- NbRuSi [Ima2]: DFT (r2SCAN) electron occupation of the 4d subshell per niobium atom 4.3, E<sub>F</sub>-referenced center of mass of the occupied Nb 4d partial DOS -3.10 eV, electron occupation of the 4d subshell per ruthenium atom 7.4, E<sub>F</sub>-referenced center of mass of the occupied Ru 4d partial DOS -3.20 eV, electron occupation of the 3p subshell per silicon atom 2.8, E<sub>F</sub>-referenced center of mass of the occupied Si 3p partial DOS -4.24 eV